When the model's 3 W atoms bonded to nine W and one O in the electrode in a stack of amorphous SiO2 between W(110) electrodes with 1.8 more O per nm² is calculated with PBEsol on r²SCAN geometries (remark: atoms' shifts narrowly missed their lab check; one small model of the interface; the stack has a lower, rebuilt form), the mean initial-state W 4f CLS relative to the average BE in the electrode interior is 0.30 eV, the min. initial-state W 4f BE shift vs. the mean BE inside the electrode is 0.06 eV and the W 4f ΔBE (initial state, max) vs. the electrode-interior average is 0.54 eV.
We ran PBEsol on r²SCAN geometries on the model's 9 W atoms bonded to six W and two O in the electrode in a stack of amorphous HfO2 between W(110) electrodes with 6.2 more O per nm² (remark: atoms' shifts narrowly missed their lab check; one small model of the interface; the stack has a lower, rebuilt form) and found that its mean initial-state W 4f CLS relative to the average BE in the electrode interior is 0.36 eV, its min. initial-state W 4f BE shift vs. the mean BE inside the electrode is 0.25 eV and its W 4f ΔBE (initial state, max) vs. the electrode-interior average is 0.41 eV.